When a surface Hf atom (bonded to 7 O; 1.8 Å below the adsorbate-free surface's top heavy atom) beside reacted tBuCOOH (split into C5H9O2 (on Hf) and H (on O)) on hydroxylated monoclinic HfO2(-111) surface (2.3 terminal OH/nm², 2.3 bridging OH/nm²) (surface coverage 0.76 nm⁻²) is calculated with r2SCAN on r2SCAN+rVV10 geometries (remark: other products may be lower), the Bader atomic charge q(Hf) in the electronic ground state is 2.67 e and the final-state partial charge on Hf from Bader analysis, including the charge of the core hole is 2.81 e.